We ran r2SCAN with spin–orbit coupling on YBO₃ (yttrium orthoborate) (space group No. 2) and found that its valence-band spin splitting is 0.00 meV, its valence-band linear Rashba/Dresselhaus spin-splitting coefficient is 0.00 eV Å, its conduction-band spin splitting is 0.00 meV and its linear spin-splitting coefficient of the conduction band is 0.00 eV Å.
We ran r2SCAN with spin–orbit coupling on CdIn4I6 (space group P4/mnc) and found that its valence-band spin splitting is 0.00 meV, its valence-band linear Rashba/Dresselhaus spin-splitting coefficient is 0.00 eV Å, its conduction-band spin splitting is 0.00 meV and its linear spin-splitting coefficient of the conduction band is 0.00 eV Å.